| Compound | Space group | Method | Result | measured |
|---|---|---|---|---|
| orthorhombic Co3OF5 | No. 31 | r2SCAN+U shifted to the HSE06 gap | refractive index at long wavelengths 1.81; electronic permittivity 3.28; refractive index at 589 nm 1.93; birefringence at long wavelengths 0.152; birefringence at 589 nm 0.244; onset of direct absorption at 1 per μm 2.68 eV | - |
| monoclinic CuBaAs2O7 | No. 14 | r2SCAN shifted to the HSE06 gap | refractive index at long wavelengths 1.73; electronic permittivity 3.00; refractive index at 589 nm 1.75; birefringence at long wavelengths 0.038; birefringence at 589 nm 0.044; Abbe number 47 | - |
| cubic barium zirconate | No. 221 | r2SCAN shifted to the HSE06 gap | refractive index at long wavelengths 2.03; electronic permittivity 4.14; refractive index at 589 nm 2.08; Abbe number 36; onset of direct absorption at 1 per μm 5.00 eV; calculated onset above band gap 0.31 eV | electronic permittivity = 4 |
| LaMn2SiN | Cmcm | r2SCAN shifted to the HSE06 gap | refractive index at long wavelengths 5.69; electronic permittivity 32.4; refractive index at 589 nm 3.28; birefringence at long wavelengths 1.727; birefringence at 589 nm 1.395; onset of direct absorption at 1 per μm 0.18 eV | - |
| GdYFe2O6 | Pmc21 | r2SCAN+U shifted to the HSE06 gap | refractive index at long wavelengths 2.20; electronic permittivity 4.83; refractive index at 589 nm 2.28; birefringence at long wavelengths 0.043; birefringence at 589 nm 0.050; Abbe number 19 | - |
| monoclinic WMnYNaO6 | No. 4 | r2SCAN+U shifted to the HSE06 gap | refractive index at long wavelengths 2.12; electronic permittivity 4.48; refractive index at 589 nm 2.20; birefringence at long wavelengths 0.075; birefringence at 589 nm 0.103; Abbe number 16 | - |
| monoclinic Pb4SBr6 | No. 8 | r2SCAN shifted to the HSE06 gap + SOC | refractive index at long wavelengths 2.50; electronic permittivity 6.26; refractive index at 589 nm 2.73; birefringence at long wavelengths 0.082; birefringence at 589 nm 0.100; onset of direct absorption at 1 per μm 2.62 eV | - |
| cubic ZnCu2O4 | No. 227 | r2SCAN shifted to the HSE06 gap | refractive index at long wavelengths 2.67; electronic permittivity 7.12; refractive index at 589 nm 3.18; onset of direct absorption at 1 per μm 2.40 eV; calculated onset above band gap 0.79 eV; onset of direct absorption at 10 per μm 2.52 eV | - |
| TlCu2NbS4 | Ama2 | r2SCAN shifted to the HSE06 gap | refractive index at long wavelengths 2.57; electronic permittivity 6.63; refractive index at 589 nm 2.82; birefringence at long wavelengths 0.135; birefringence at 589 nm 0.159; onset of direct absorption at 1 per μm 2.68 eV | - |
| monoclinic SrZn2As2O8 | No. 14 | r2SCAN shifted to the HSE06 gap | refractive index at long wavelengths 1.67; electronic permittivity 2.80; refractive index at 589 nm 1.69; birefringence at long wavelengths 0.009; birefringence at 589 nm 0.010; Abbe number 50 | - |
| orthorhombic AlBiO3 | No. 62 | r2SCAN shifted to the HSE06 gap | refractive index at long wavelengths 2.40; electronic permittivity 5.77; refractive index at 589 nm 2.50; birefringence at long wavelengths 0.027; birefringence at 589 nm 0.036; Abbe number 19 | - |
| monoclinic NiSbP2O8 | No. 11 | r2SCAN+U shifted to the HSE06 gap | refractive index at long wavelengths 2.70; electronic permittivity 7.28; birefringence at long wavelengths 1.696; birefringence at 589 nm 1.771; onset of direct absorption at 1 per μm 1.10 eV; calculated onset above band gap 0.05 eV | - |